Computed values

We ran r²SCAN-D4//ωB97X-D3(BJ) on the reaction of SiBr3I with HI to form SiBr2I2 and HBr in the gas phase and found that its ΔH of reaction at 298 K is 11.0 kJ mol⁻¹.
We ran G0W0@ωB97X-D3(BJ)//ωB97X-D3(BJ) on gaseous MnCp(CO)2(N2) (name: dicarbonyl(cyclopentadienyl)(dinitrogen)manganese) (remark: not checked against measurements) and found that its E_B of occupied level 13 (numbered from the HOMO, degenerate levels grouped) is 16.3 eV, its E_B of occupied level 14 (numbered from the HOMO, degenerate levels grouped) is 18.0 eV, its E_B of occupied level 15 (numbered from the HOMO, degenerate levels grouped) is 18.2 eV, its E_B of occupied level 16 (numbered from the HOMO, degenerate levels grouped) is 18.3 eV, its E_B of occupied level 17 (numbered from the HOMO, degenerate levels grouped) is 18.5 eV and its E_B of occupied level 18 (numbered from the HOMO, degenerate levels grouped) is 18.5 eV.